DFT results

Within r2SCAN, ThSc3Ru4 [R-3m] is found to have a reflectance (450 nm) of 46 %, a reflectance (550 nm) of 47 %, a reflectance (633 nm) of 51 % and a reflectance (650 nm) of 51 %.
Within r²SCAN+rVV10, Cl6 Ho1 Na1 Rb2 [No. 87] is found to have an electron density of states mass of 4.4 m_e, an effective density of conduction states at 300 K of 2.3e+20 per cm³, a distance to the next conduction band of 0.00 eV, a hole mass of 3.4 m_e, a hole density of states mass of 9.6 m_e and an effective density of valence states at 300 K of 7.4e+20 per cm³.
Within r2SCAN, Pr1 Rh1 Sn1 [No. 189] is found to have an interband ε2 (3 eV) of 18 and an interband ε2 (5 eV) of 9.4.
K3PmAc2S6 [C2/m] was studied in r²SCAN+rVV10, where its volume equals 29.5 Å³/atom.